PBE predicts that ordered ZnS0.8Se0.2 [R3m, #160] (-1.5% axial strain in the [11-20] direction) has a reciprocal of the direction-averaged inverse hole effective mass of 0.400 mₑ, a strain energy per atom of 1.368 meV/atom and a uniaxial normal stress (compression negative) of -1.319 GPa.